Computed values

formula & symmetry & system & functional & remark & result \\
\hline
(100)-oriented Y$_{2}$IrGe surface & P2$_{1}$/m & 10.7 Å slab & optPBE-vdW & - & electronic density of states near the Fermi level (within about 0.2 eV) 0.842 states/eV per atom \\
(11-20)-oriented Hf$_{4}$InC$_{2}$Sb surface & P-6m2 & 8.3 Å slab & DFT-LDA & doubtful & electronic density of states near the Fermi level (within about 0.2 eV) 0.533 states/eV per atom \\
HfZr$_{2}$TiN$_{4}$ & P3m1 & - & MS1 & - & electronic density of states near the Fermi level (within about 0.2 eV) 0.282 states/eV per atom \\
(110)-oriented RhPt$_{2}$Al$_{3}$ surface & P4/mmm & 10.3 Å slab & optB86b-vdW & - & electronic density of states near the Fermi level (within about 0.2 eV) 0.309 states/eV per atom \\
PdSn$_{4}$ & P4/nbm & - & r2SCAN meta-GGA & - & electronic density of states near the Fermi level (within about 0.2 eV) 0.440 states/eV per atom \\
Mo5Ir4Ni & P4/mmm & (110) surface, 7.7 Å film & HSE06 hybrid DFT & - & electronic density of states near the Fermi level (within about 0.2 eV) 0.655 states/eV per atom \\
(010)-oriented NiAu$_{5}$Cu$_{6}$ surface & Cmmm & 17.5 Å slab & HISS & - & electronic density of states near the Fermi level (within about 0.2 eV) 0.195 states/eV per atom \\
(001)-oriented LaPd$_{4}$Sn$_{2}$ surface & P4$_{2}$/mnm & 10.6 Å slab & BEEF-vdW & - & electronic density of states near the Fermi level (within about 0.2 eV) 0.802 states/eV per atom \\
(010)-oriented Sc$_{2}$Cr$_{2}$CSi$_{2}$ surface & C2/m & 8.6 Å slab & HSE06 hybrid DFT & - & electronic density of states near the Fermi level (within about 0.2 eV) 0.280 states/eV per atom \\
Co2Pt & - & (110) film, about 7 Å thick ({100} on the underlying cubic axes), with Fe for the outermost Co & r2SCAN meta-GGA & - & electronic density of states near the Fermi level (within about 0.2 eV) 0.809 states/eV per atom; spin polarization near E$_{F}$ -61.04 %; maximum local spin moment 3.243 μB \\
(100)-oriented HfNbPd surface & P4/nmm & 5.1 Å slab & HSE06 hybrid DFT & - & electronic density of states near the Fermi level (within about 0.2 eV) 0.794 states/eV per atom \\
Co$_{4}$PtAl$_{5}$ & P4/mmm & - & GGA-PBEsol & - & electronic density of states near the Fermi level (within about 0.2 eV) 0.350 states/eV per atom; G$_{H}$ 110.4 GPa; modulus of elasticity (Hill average) 279.0 GPa; elastic stiffness constant C$_{11}$ 350.0 GPa; elastic stiffness constant C$_{12}$ 94.80 GPa; elastic stiffness constant C$_{13}$ 150.9 GPa \\
HfZrVS$_{6}$ & R3 & two-dimensional crystal, number of layers: 2 & r2SCAN+rVV10 & - & electronic density of states near the Fermi level (within about 0.2 eV) 0.358 states/eV per atom; spin polarization near E$_{F}$ 99.32 %; maximum local spin moment 1.195 μB \\
NbWMo2 & Immm & - & optB88-vdW & - & electronic density of states near the Fermi level (within about 0.2 eV) 0.471 states/eV per atom; mean magnitude of the group velocity on the Fermi surface 7.714 10⁵ m/s \\
CaPtGa$_{2}$ & - & (010)-oriented slab, roughly 10 Å in thickness, outermost Ca sites occupied by Eu & PBEsol+SOC & - & electronic density of states near the Fermi level (within about 0.2 eV) 0.901 states/eV per atom; maximum local spin moment 6.529 μB; maximum absolute m$_{orb}$ over all atomic sites 0.321 μB \\
(11-20)-oriented NiAs-type TiSe surface & P6$_{3}$/mmc & 10.1 Å slab & r2SCAN+SOC & - & electronic density of states near the Fermi level (within about 0.2 eV) 0.692 states/eV per atom \\